Simulation summary

[r²SCAN] HfCo4Rh in F-43m: local magnetic moment on Hf = -0.31 μB, local magnetic moment on Co = 1.85 μB, local magnetic moment on Rh = 0.71 μB
[r2SCAN+rVV10] RbCaHgBr5 in C2/c: dNN(Hg–Br) = 2.62 Å, dNN(Ca–Br) = 2.78 Å, dNN(Rb–Br) = 3.37 Å
[HSE] Ta2Se9 in P-1: calculated bandgap energy = 1.21 eV
[r2SCAN+rVV10] PtSe2 (platinum(IV) selenide) in Pbca: mean atoms-in-molecules (AIM) charge on Pt = 0.01 e, mean atoms-in-molecules (AIM) charge on Se = -0.01 e
[r2SCAN+U] LaCoTeO6 in P312: G-modulus = 63.0 GPa, tensile modulus = 166 GPa, negative ratio of transverse to axial strain = 0.32, calculated density = 6.01 g/cm^3, inverse volume compressibility = 153 GPa, A^U = 0.82
[r²SCAN] Y2Ir3PdGe4 in P-4m2 (remark: metallic, and in good metals electrons carry most of the heat): K/G = 3.71, longitudinal sound velocity = 4.52 km/s, shear wave velocity = 2.01 km/s, average sound velocity = 2.27 km/s, Debye temperature θD = 259 K, minimum lattice thermal conductivity = 0.70 W/mK
[r²SCAN] SrFe2In9 in P6/mmm: strontium 4d density of states at the Fermi energy per eV per strontium atom = 0.16, iron 3d density of states at the Fermi energy per eV per iron atom = 0.80, indium 5s density of states at the Fermi energy per eV per indium atom = 0.038, indium 5p density of states at the Fermi energy per eV per indium atom = 0.17
[r²SCAN] Sc2CuAg in P4/mmm: electronic density of states at the Fermi level N(EF) = 0.65 per eV per atom